Computed values

We ran r2SCAN on a (311) slab of cubic ScPd2Sb [Fm-3m] and found that its work function is 3.94 eV. When the (10-10) surface of ScPd3 [P63/mmc] is calculated with r2SCAN, the work function is 4.69 eV. When a (310) slab of tetragonal Zr2VSi2 [P4/mbm] is calculated with r2SCAN, the work function is 3.96 eV. When a (001) slab of gamma-SrRh2As2 is calculated with r2SCAN, the work function is 1.60 eV. We ran r2SCAN on a (001) slab of monoclinic Zr4N2H [C2/m] and found that its work function is 3.55 eV. When a (0001) slab of hexagonal CsZr3InSb4 [P6/mmm] is calculated with r²SCAN+rVV10, the work function is 3.59 eV. When a (112) slab of orthorhombic HfFeAs [Pnma] is calculated with r2SCAN, the work function is 4.02 eV. We ran r2SCAN on a (010) slab of orthorhombic TaGa [Cmcm] and found that its work function is 4.77 eV. We ran r2SCAN on a (310) slab of tetragonal LaW4B4 [P42/n] and found that its work function is 4.06 eV. When a (10-1) slab of monoclinic Er2Pt9Ga3 [C2/c] is calculated with r2SCAN, the work function is 4.24 eV. We ran r2SCAN on a (131) slab of orthorhombic TiWB3 [Cmcm] and found that its work function is 4.63 eV. When a (111) slab of cubic Ba2RuTaO6 [Fm-3m] is calculated with r2SCAN, the work function is 3.28 eV. When a (10-10) slab of hexagonal AlVN2 [P63/mmc] is calculated with r2SCAN, the work function is 3.33 eV. When a (010) slab of monoclinic Hf2Sn [C2/m] is calculated with r2SCAN, the work function is 4.44 eV. We ran r2SCAN on a (8-3-52) slab of rhombohedral Nb6Tc7Al [R-3] and found that its work function is 3.94 eV. When the (112) surface of Ti2CuAuSi2 [Immm] is calculated with r2SCAN, the work function is 4.76 eV. We ran r2SCAN on a (102) slab of tetragonal KIn4 [I4/mmm] and found that its work function is 3.47 eV. When a (100) slab of orthorhombic Mn2Co3Ge [Cmmm] is calculated with r2SCAN, the work function is 4.41 eV. When a (01-12) slab of rhombohedral CsZrTe2 [R-3m] is calculated with r²SCAN+rVV10, the work function is 3.25 eV. We ran r²SCAN+rVV10 on the (100) surface of MgTaN2 [I41/amd] and found that its work function is 2.28 eV. When a (110) slab of orthorhombic Sm2ReBC [Pnma] is calculated with r2SCAN, the work function is 3.00 eV. When a (10-10) slab of rhombohedral Pd3Cu2Au4Sn [R-3m] is calculated with r²SCAN+rVV10, the work function is 4.90 eV. When a (100) slab of cubic ScTaC [F-43m] is calculated with r2SCAN, the work function is 3.24 eV. When a (110) slab of full-Heusler Rh2MnGe is calculated with r2SCAN, the work function is 4.68 eV. We ran r2SCAN on the (331) surface of Heusler MgNi2In [Fm-3m] (no spin) and found that its work function is 4.10 eV. We ran r2SCAN on a (100) slab of orthorhombic AgPSe [Pnma] and found that its work function is 4.56 eV. When a (113) slab of orthorhombic Sc2HfGe3 [Cmcm] is calculated with r2SCAN, the work function is 4.15 eV. We ran r2SCAN on the (10-17) surface of Ti3C [R-3m] and found that its work function is 3.92 eV. We ran r2SCAN on a (10-12) slab of hexagonal LaPd4B [P6/mmm] and found that its work function is 3.97 eV. We ran r2SCAN on a (10-11) slab of hexagonal NdCo3Si2 [P6/mmm] (spin polarization neglected) and found that its work function is 4.18 eV. When the (211) surface of MoCo2Zn [Fm-3m] is calculated with r2SCAN, the work function is 4.29 eV. We ran r2SCAN on a (112) slab of tetragonal Zr30Ag5In12Ga [I422] and found that its work function is 3.67 eV.